Calculated properties

As2TeSe2 (C2) | rev-vdW-DF2 | volume per atom: 27.2 Å3/atom
cubic rubidium thallium cobalt chloride (Rb₂TlCoCl₆) (Fm-3m), non-spin-polarized | r2SCAN+rVV10 | formation energy: -1.55 eV atom⁻¹
half-Heusler MgLiP | DD-r2SCANH | bandgap difference (lowest direct − fundamental, DD-r2SCANH): 1.29 eV
rhombohedral scandium zinc phosphide (ScZn₃P₃) (R3m) | r2SCAN+rVV10 | mass density: 4.40 g/cm³ | E_compound − E_competing phases: 13 meV atom⁻¹ | cohesion energy: 3.50 eV atom⁻¹
monoclinic lithium lutetium oxide (LiLu₃O₅) (C2), site: Lu1 | an estimate of Eu²⁺'s light (r2SCAN+U ΔSCF and a learned potential's force constants, scaled to measurement) | estimated E_em(Eu²⁺, 5d → 4f): 1.76 eV
triclinic cobalt ruthenium fluoride (CoRuF₆) (P-1) | r2SCAN+U | formation energy: -2.14 eV atom⁻¹
Ba3Hf2GeO9 (R-3m) | r2SCANh | volume per atom: 14.0 Å3/atom
KCr3Se3S2 (C2/m) | PBE | magnetic moment per atom: 0.00 μB per atom
trigonal rubidium copper oxide (RbCu₃O₂) (P-3m1) | r2SCANh | magnetic moment per atom: 0.00 μB per atom
orthorhombic calcium gadolinium ruthenium oxide (CaGdRu₂O₆) (Pmn2₁) | r2SCAN | mass density: 7.14 g/cm³ | E_compound − E_competing phases: 27 meV atom⁻¹ | cohesion energy: 5.81 eV atom⁻¹ | density of states at the Fermi energy: 0.34 per eV per atom
monoclinic Bi₂CsBS₅ (C2/m), non-spin-polarized | r2SCAN+rVV10 | volume per atom: 27.2 Å3/atom
cubic thallium gold chloride (TlAuCl₆) (F-43m) | r2SCAN | mass density: 4.26 g/cm³ | E_compound − E_competing phases: 156 meV atom⁻¹ | cohesion energy: 2.15 eV atom⁻¹
hexagonal cesium iridium selenide (CsIrSe₂) (P6₃/mmc) | PBE | magnetic moment per atom: 0.00 μB per atom
monoclinic thallium silver oxide (TlAg₃O₃) (P2₁/c) | r2SCAN | magnetic moment per atom: 0.00 μB per atom
orthorhombic CuKBF₆ (Ama2) | the learned potential PET-MAD, at its own relaxed structure and not DFT's | equilibrium volume predicted by a machine-learned interatomic potential: 16.34 Å3/atom | MLIP formation energy (MLIP-relaxed structures): -2.656 eV atom⁻¹ | MLIP energy above competing phases (MLIP-relaxed structures): 92 meV atom⁻¹
hexagonal Ge₂Sb₂Te₅ | r2SCAN+D4 | formation energy: -0.07 eV atom⁻¹; vs expt.: formation enthalpy -96.16 kJ/mol (layered tetradymite-like, 298 K, silver-saturated, extrapolated from 455-505 K, EMF of galvanic cells)
rhombohedral SnCa₂P₂Cl₂ (R-3m) | PBE | calculated E_g^dir: 0.63 eV
trigonal calcium magnesium zinc phosphide (CaMg₂Zn₃P₄) (P-3m1) | r2SCANh | magnetic moment per atom: 0.00 μB per atom
orthorhombic Ba₅PdZn₂ intermetallic (Fmmm) | r2SCAN | mass density: 4.87 g/cm³ | cohesion energy: 2.38 eV atom⁻¹
Pt2HfIn (P63/mmc) | r2SCAN | bulk modulus: 184 GPa
tetragonal Li₄SeO₅ (I4/m) | r2SCAN | formation energy: -1.65 eV atom⁻¹
Co4Se3S5 (R3) | r2SCAN | magnetic moment per atom: 0.33 μB per atom
tetragonal CaLi₂GeO₄ (I-42m) | r2SCAN | shear modulus μ: 51.2 GPa | Young's modulus of elasticity: 130 GPa
orthorhombic AlKSCl₂ (Ima2) | G0W0 with the Bethe-Salpeter equation (from r2SCAN) | calculated E_g^opt (G0W0+BSE): 5.42 eV | lowest zero-momentum exciton energy E_X (G0W0/BSE): 5.42 eV | calculated binding energy of the exciton associated with the optical gap: 0.95 eV